Simulation summary

r2SCAN+rVV10 predicts that a C atom (bonded to 2 O and C) of intact adsorbed acetic acid on bare, unpassivated (111) Cu$_2$O (adsorbate coverage of 0.81 per nm²) (remark: another termination may be more stable; the surface is metastable, as it has a lower form; includes a rearrangement of the slab) has a shortest bond length C-O of 1.25 Å, a longest bond length C-O of 1.29 Å, a bond length C-C of 1.49 Å and a height above the adsorbate-free surface's top heavy atom of 2.2 Å.

ωB97X-D3(BJ) gives gaseous Ga(CH3)2(NH2) a dipole moment of 0.17 D.

BEEF-vdW on rev-vdW-DF2 geometries predicts that an ordered monolayer of the carboxylic acid C7H6O2 (R-COOH → RCOO* + H*, R = phenyl, H* on a surface anion) on bare tetragonal SrTiO3(001), TiO2-ended (remark: not checked against measurements; a small difference, which magnifies errors) has a reaction energy per added molecule (on going from 2.20 to 3.30 per nm², negative if favourable) of -2.1 eV and a reaction energy per added molecule (on going from 3.30 to 4.95 per nm², negative if favourable) of -0.6 eV.

r2SCAN-D4/SMD//B3LYP-D4 gives the aqueous cleavage of the Ge-O bond of Ge(GeH3)(OH)2-OGeH3 (a cluster model of germanium's native oxide) by H2O2 (keeping its O-O bond) (3 further explicit waters, etchant at 1 mol/L, associative path) (remark: this method missed its lab check; the change with temperature is unreliable) a log10 of the Eyring rate per bond in s⁻¹ (80 °C, 1 mol/L of etchant) of 2.1.

BEEF-vdW on rev-vdW-DF2 geometries predicts that an ordered monolayer of the thiol C6H6S (R-SH → RS* + H*, R = phenyl, H* on a surface anion) on pristine (110) face of RuO$_2$ (remark: this kind of calculation missed its lab check; r2SCAN+rVV10's magnetism here may be an artefact; at one density or more, without spin, though the layer may be magnetic) has a packing density with the lowest energy per molecule (out of 2.55, 3.4 and 5.1) of 2.55 molecules/nm².

HISS predicts that a single silicon vacancy near the boundary between SiO$_2$ and (110) Si$_{0.75}$Ge$_{0.25}$ epitaxially strained to Si (z = 2.9 Å into Si$_{0.75}$Ge$_{0.25}$, with z = 0 at interface 1) (remark: one site in one model; includes a wider rearrangement of the stack; its rebonding leaves an atom further out short of a bond; the same calculation in HSE06 missed its lab check) has a transition level above valence band of Si0.75Ge0.25 (+1/0) of 0.02 eV and a transition level above valence band of Si0.75Ge0.25 (0/-2) of 1.03 eV.

r2SCAN+rVV10 on rescaled rev-vdW-DF2 geometries gives outward diffusive transport of F at the mixed Si–Ti termination of Ti$_5$Si$_3$(0001) (F coverage 10.4 atoms/nm² (5 per cell), most weakly bound atom moving from its most stable subsurface site (depth ≤ 2.15 Å) to its most stable surface site, the rest staying adsorbed) (remark: not checked against measurements; the slab may have a lower magnetic state) an overall barrier (without zero-point energy) of 2.57 eV.

RPBE predicts that a normal Al-O bond near the interface of a-Al$_2$O$_3$ on a WSe$_2$ monolayer (1.8 Å into the amorphous Al2O3 from interface 1, total charge 0, reaction: among the atoms of Al-O + H2, a step that breaks Al-O and H-H and forms Al-H, Al-O and O-H) (remark: one path at one site in one model; not checked against measurements) has a reaction energy (final less initial state) of 0.41 eV.

DFT (r2SCAN) predicts that B diffusion along the Σ19 (116)[1-10] symmetric tilt grain boundary in bcc W (remark: this method missed its lab check) has a segregation energy from its most stable site in bulk W (negative if bound) of -4.13 eV.

harmonic transition-state theory on optB88-vdW//rev-vdW-DF2 predicts that Al(CH$_3$)$_2$Cl(ad) → Al(CH$_3$)$_2$(ad) + Cl(ad) on Al/Ir-terminated IrAl(110) precovered with 9.8 × 10¹⁴ F atoms/cm² (in-plane cell area 1.02 nm²) (remark: the same calculation in rev-vdW-DF2 missed its lab check on clean surfaces' barriers; the layer has a lower arrangement that the search missed; the saddle has no imaginary mode on a rigid slab; the surface itself rearranges; the layer rearranges into a higher form than its reference, and a lower one may exist; the search may have missed a lower arrangement of the layer; may include a further rebuilding of the surface; may be too fast, as any rise to the separated fragments isn't counted) has a log10 of the reaction probability per collision from the gas (300 °C, if the layer doesn't block it) of 0.0.

r2SCAN + T-matrix gives Al on Hf's site in monoclinic HfO2 [P21/c] (charge +1) (remark: not checked against measurements; the defect's scattering is probably a little low; a charged defect's resonance can depend on the cell's size; the host's anharmonic force constants fit less well than usual) a lowest resonant phonon-scattering frequency (sharp or broad, from the scattering phase shifts) of 2.0 THz.

HSE06 on r2SCAN geometries predicts that an O atom (bonded to 1 Ga and 2 Zn; 2.64 Å from the defect) at an O vacancy with one H 2.2 Å away (charge -1; as H on metal; the missing O was bonded to 3 Ga; the metals nearest to the vacant site are Ga at 1.6 Å, Ga at 1.6 Å, Ga at 2.5 Å, Ga at 3.2 Å and Ga at 3.3 Å) in In-Ga-Zn oxide (amorphous, 1:3:2 metal atomic ratio) (remark: such values missed their lab check; a learned potential made the glass; metals trap two of the electrons, and in HSE06 such forms are almost never as stable as charge +1) has a quadrupole coupling C_Q of ¹⁷O of 5.16 MHz.

binary-encounter-Bethe (BEB) theory on G0W0 levels//ωB97X-D3(BJ) gives gaseous AsH2(OSiMe3) (name: (trimethylsiloxy)arsine) (remark: not checked against measurements) an electron energy at the peak of the ionization cross section of 70 eV.

G0W0@ωB97X-D3(BJ)//ωB97X-D3(BJ) predicts that gaseous AlMe2(CF3) (name: dimethyl(trifluoromethyl)aluminium) (remark: not checked against measurements) has a binding energy of occupied level 14 (counted from the highest, with levels of like energy grouped) of 37.3 eV and a binding energy of occupied level 15 (counted from the highest, with levels of like energy grouped) of 39.8 eV.

HISS + one-dimensional multiphonon theory with HSE06 coupling predicts that the complex formed by F on the O site and Hf on the Si site in quartz (SiO$_2$) [#154] (total spin moment of 0 μB in the +1 charge state and 1 μB in the 0 charge state, with a metastable structure in the 0 charge state) (remark: it has rearranged away from the named sites; one charge is never the lowest (negative U); one vibration describes it poorly; from an extrapolated curve; near or past the s-wave limit, so it only shows fast capture; such values missed their lab check badly, and real capture can be far faster) has a direct multiphonon capture cross-section at 300 K (electron capture at charge +1) of 1.8e-12 cm².

RPBE on rescaled rev-vdW-DF2 geometries gives a single Nb_Ir defect on a site 4.6 Å under the stepped (211) surface of Ir (remark: the same calculation in rev-vdW-DF2 missed its lab check on pure metals) a substitution energy (Nb taken from solid Nb, Ir returned to solid Ir) of -1.80 eV.

DD-r2SCAN predicts that the complex formed by B on the Mg site and Ti on the Mg site in magnesium oxide MgO [#225] (most stable configuration of each charge state) (remark: the supercell may bias an open shell's anisotropy; not checked against measurements) has a lowest principal value of the elastic dipole (positive if it expands the crystal) (charge +2, Fermi level at the valence band top) of 3.2 eV, a middle principal value of the elastic dipole (positive if it expands the crystal) (charge +2, Fermi level at the valence band top) of 4.5 eV and a highest principal value of the elastic dipole (positive if it expands the crystal) (charge +2, Fermi level at the valence band top) of 10.6 eV.

transition-state theory on RPBE with PBEsol's prefactor gives a lone Hf adatom at a step of V(110) whose edge runs along a close-packed row (remark: the same calculation in r2SCAN+rVV10 missed its lab check on barriers) a rate per path of hopping on the terrace (25 °C) of 1e+10 s⁻¹ and a rate per path of hopping on the terrace (100 °C) of 2.7e+10 s⁻¹.

LAK on r2SCAN geometries predicts that a Ga atom (bonded to 5 O; 3.55 Å from the defect) at interstitial H (charge +1; as a hydroxyl; nearest metals Ga at 2.4 Å, Zn at 2.5 Å, Ga at 3.2 Å, Ga at 3.3 Å and In at 3.4 Å) in a-InGaZnO$_4$ model prepared by cooling at 270 K/ps (remark: such values missed their lab check; a learned potential made the glass) has a quadrupole coupling C_Q of ⁷¹Ga of 11.5 MHz.

LDA on rescaled PBEsol geometries predicts that the [010] step on the (100) surface of Pt [#225] (no reconstruction, monolayer-high) (remark: not checked against measurements; fitted to a few narrow terraces) has a step-step repulsion coefficient A (in an energy per length of A/w² for terraces of width w) of 517 meV Å.

HSE06 on r2SCAN geometries predicts that an extra Ir atom in hydrogenated amorphous silicon carbide (SiC:H) with 42% H (charge 0, mean over cells' lowest sites) (remark: not checked against measurements; the glass is a bond-switching model; charge or spin leaves the guest in some cells) has a solution energy (against a free Ir atom) of -5.69 eV.

DD-PBE0 on HSE06 geometries gives Zn on Zr's site in monoclinic ZrO2 [P21/c] (charge -1, spin 1/2, about C1 symmetry, nucleus: O with 2 Zr at 2.08 to 2.13 Å and 1 O at 2.39 Å, with the most spin) (remark: this charge is never the stable one) an isotropic ¹⁷O hyperfine coupling a of -39.0 MHz, an axial ¹⁷O hyperfine coupling b (A∥ = a + 2b) of -113 MHz, a quadrupole coupling eQVzz/h of ¹⁷O of -13.0 MHz and a net spin on the atom (in its Voronoi cell) of 0.740 electrons.

DFT (r2SCAN) gives a regular Si-Si bond with added H near the interface of SiO2 on relaxed Si0.5Ge0.5(001) (0.7 Å into the Si0.5Ge0.5 from interface 2) (remark: one site in one model; the passivant doesn't stay bonded at the defect; the same calculation in HSE06 missed its lab check) a transition level above valence band of Si0.5Ge0.5 (+1/-1) of 0.31 eV.

hybrid DFT (HSE06) predicts that Cu on the Al site in rhombohedral perovskite LaAlO$_3$ (total magnetization (μB): 0 for q = +2, 1 for q = +1) (remark: the spin is unsure) has a transition level above valence band (+2/+1) of 0.15 eV and a transition level below conduction band (+2/+1) of 5.32 eV.